First-principles data

According to r2SCAN+rVV10, the interface between gold(111) and ruthenium diboride-structured ruthenium diboride (110) has an interfacial work of separation of 2.53 J/m2, a contact angle θ of 0 ° and a separation between the metal and substrate slabs of 2.10 angstrom.
According to r2SCAN+rVV10, rhombohedral bismuth telluride (0001) on an orthorhombic ruthenium diantimonide (010) substrate has an interfacial work of separation of 0.30 J/m2, a shortest interfacial contact distance of 3.10 angstrom and an interface dipole of -0.23 eV.
According to r2SCAN+rVV10, scheelite-type CaZnF4(101) on a rhombohedral LiRhO2(0001) substrate has an interfacial work of separation of 1.52 J/m2, a shortest interfacial contact distance of 1.85 angstrom and an interface dipole of 0.07 eV.
According to r2SCAN+rVV10, orthorhombic hafnium disilicide (010) on a tetragonal barium titanate (100) substrate (remark: this method failed a lab check: work of separation) has an interfacial work of separation of 2.28 J/m2.
At the r2SCAN+rVV10 level, AlB2-type ThNi2(10-11) on a tetragonal TiGa3(112) substrate shows an interfacial work of separation of 2.75 J/m2, a shortest interfacial contact distance of 2.36 angstrom and a Φ(film) − Φ(substrate) of -0.82 eV.
According to r2SCAN+rVV10, tetragonal pentatungsten trisilicide (100) on a ferroelectric orthorhombic hafnium oxide (100) substrate (remark: this method failed a lab check: work of separation) has an interfacial work of separation of 1.63 J/m2.
At the r2SCAN+rVV10 level, trigonal tin diselenide (0001) on a trigonal tellurium(10-10) substrate shows an interfacial work of separation of 0.23 J/m2, a shortest interfacial contact distance of 3.39 angstrom and an interface dipole of 0.54 eV.
According to r2SCAN+rVV10, cubic TiW(110) [bcc (110)] on a cubic boron phosphide (110) substrate (remark: this method failed a lab check: work of separation) has an interfacial work of separation of 4.55 J/m2.
According to r2SCAN+rVV10, cubic silver chloride (100) on a trigonal CaCd2Sb2(0001) substrate has an interfacial work of separation of 0.84 J/m2, a shortest interfacial contact distance of 2.69 angstrom and an interface dipole of 1.01 eV.
At the r2SCAN+rVV10 level, cubic cobalt monosilicide (100) on a cubic calcium oxide (100) substrate (remark: this method failed a lab check: work of separation) shows an interfacial work of separation of 0.96 J/m2.
At the r2SCAN+rVV10 level, C2/m TaAs2(20-1) on Fm-3m TaN(100) shows an interfacial work of separation of 1.99 J/m2, a shortest interfacial contact distance of 2.56 angstrom and a Φ(film) − Φ(substrate) of 1.99 eV.
At the r2SCAN+rVV10 level, tetragonal Hf3Ge2(100) on a fcc copper(100) substrate shows an interfacial work of separation of 3.24 J/m2, a shortest interfacial contact distance of 2.42 angstrom and a Φ(film) − Φ(substrate) of -1.19 eV.